{"formula": "rhombohedral Ba2LaTaO6", "sg": "R-3, rhombohedral", "case": "ε_[1-100] = +1.5%, uniaxial", "xc": "hybrid DFT (HSE06)", "remark": "doubtful", "mean electron effective mass [electron masses]": 0.72}
{"formula": "monoclinic RbKS5", "sg": "Cm, monoclinic", "case": "with the lattice vectors of RbKSe5", "xc": "N12", "mean electron effective mass [electron masses]": 1.12}
{"formula": "tetragonal NaAlSiO4", "sg": "I-4, tetragonal", "xc": "hybrid DFT (HSE06)", "mean electron effective mass [electron masses]": 0.49}
{"formula": "orthorhombic SrZrO3", "sg": "Cmcm, orthorhombic", "case": "+1.8% [100]/[001] shear strain", "xc": "DFT (PBEsol)", "mean electron effective mass [electron masses]": 0.60}